Within r²SCAN+rVV10, a two-dimensional (2D) nanosheet of Sn2HfSiO6 [R3, #146] (N = 2 layers) is found to have a computed band gap Eg of 2.63 eV. Within HSE03, the (101) surface of WPt5Zn4 [P4/mmm] (11.0 Å film) is found to have an average DOS within approximately ±0.2 eV of the Fermi level of 0.348 states/eV per atom. Within DFT (LDA), the BaFe2Si2(101) surface [I4/mmm, #139] (15.2 Å slab) (remark: doubtful: it includes the strain energy of another functional's geometry) is found to have a surface energy σ of 1.87 J m⁻². the C14 MgIr2(10-10) surface (8.9 Å slab) was studied in r²SCAN+SOC, where its average DOS within approximately ±0.2 eV of the Fermi level equals 0.748 states/eV per atom. A neutral C vacancy (site 2 of 3) in ZrTi7C4 [Pm] (36-atom cell) was studied in DFT (r2SCAN), where its average DOS within approximately ±0.4 eV of the Fermi level equals 0.685 states/eV per atom. Within hybrid DFT (HSE06), the YNbN2O(010) surface [Pmc21, #26] (6.2 Å slab) is found to have an EA of 3.41 eV. The (001) surface of AgS2 [Pa-3] (12.2 Å film) was studied in BEEF-vdW, where its average DOS within approximately ±0.2 eV of the Fermi level equals 0.534 states/eV per atom. Within PET-MAD-S 1.6 (machine-learned potential), the neutral Pd vacancy in Ti6PdBi [Pm-3, #200] (32-atom cell, chemical potentials of the pure elements) is found to have a defect formation energy of 3.90 eV. Within DFT (r2SCAN), a (110) thin film of Ba2Zn (thickness of about 12 Å, with substitution of the outermost Ba by Hf) is found to have an average DOS within approximately ±0.2 eV of the Fermi level of 0.951 states/eV per atom. MgGa2Te4 [R-3m, #166] was studied in PET-MAD-S 1.6+D3(BJ) (machine-learned potential), where its E_f equals -0.58 eV atom⁻¹. A Sb atom occupying a S lattice site (next to 1 Hg and 3 Zn) in Cd2HgZn3S6 [P3m1, #156] (1 of 18 replaced) was studied in hybrid DFT (HSE06) (remark: doubtful: a missing or small moment may come from starting with too little spin, or none), where its total spin magnetic moment of the cell equals 0.000 Bohr magnetons and its largest local magnetic moment (spin contribution) equals 0.000 Bohr magnetons. Within DFT-PBEsol, Ir2NiGe4 [C2/m] is found to have a θD from elastic constants of 294.8 K. The neutral Hg vacancy in CsRbHgSn [Amm2, #38] (32-atom host supercell) was studied in DFT (LDA) (remark: doubtful), where its total spin magnetic moment of the cell equals 0.000 Bohr magnetons. The neutral Hf vacancy (site 3 of 3) in Hf3Zr2TaN6 [P3m1, #156] (48-atom host supercell) was studied in DFT (r2SCAN), where its average DOS within approximately ±0.4 eV of the Fermi level equals 0.236 states/eV per atom. The neutral O vacancy (3-fold site) in Na4AuCoO5 [Cmcm, #63] (44-atom host supercell) was studied in DSH, where its computed energy gap between occupied and unoccupied states equals 0.902 eV, its total spin magnetic moment of the cell equals 14 Bohr magnetons and its largest local magnetic moment (spin contribution) equals 3.242 Bohr magnetons. Within hybrid DFT (HSE06), an I atom occupying a S lattice site (site 2 of 3) in ordered PbS0.875Se0.125 [Cmmm, #65] (1 of 14 replaced) is found to have a computed widest gap in the density of states around EF of 0.743 eV and a computed energy gap between occupied and unoccupied states of 0.000 eV. A (10-11) thin film of AlP3 (thickness of about 10 Å, with substitution of the outermost Al by In) was studied in DFT-PBEsol (remark: doubtful: the gap is so narrow that the bands may be crossed or inverted), where its computed band gap Eg equals 0.13 eV. Within PET-MAD-S 1.6 (machine-learned potential), Ga3Al2P4Sb [Imm2, #44] is found to have an E_f of -0.49 eV atom⁻¹. Within DFT (r2SCAN), the (001) surface of Sc3Se [Cmcm] (8.5 Å film) is found to have a work function φ of 3.13 eV. Within DFT (r2SCAN), Sr4Zn [I4/mmm, #139] is found to have a bulk modulus B0 of 16 GPa. Within HSE12s, the Rh5Zn(101) surface [P4/mmm, #123] (13.1 Å slab) (remark: doubtful: it includes the strain energy of another functional's geometry) is found to have a surface energy σ of 2.30 J m⁻². Within DFT-PBEsol, the K2NiF4-type distrontium ruthenate(001) surface (19.0 Å slab) is found to have an average DOS within approximately ±0.2 eV of the Fermi level of 0.491 states/eV per atom. A Ga atom occupying an Al lattice site in Ce3AlC [R-3m, #166] (1 of 7 replaced) was studied in DFT (r2SCAN) (remark: doubtful: it includes the strain energy of another functional's geometry), where its substitution energy E_sub equals -0.37 eV. FePt2Au [P4/mmm, #123] was studied in DFT-PBEsol, where its magnetic moment per atom equals 0.88 Bohr magnetons per atom.